First-principles data

At the GGA-PBE level, tetragonal RhCuAl$_4$ (I422) shows an energy of formation of -0.42 eV/atom. At the DFT-LDA level, clinocervantite (antimony tetroxide) (remark: doubtful: it includes the strain energy of another functional's geometry) shows an energy of formation of -1.76 eV/atom. Experimentally, Sb2O4 (cervantite, Pna21) has a formation enthalpy of -907.5 kJ/mol, or -1.568 eV/atom (298.15 K).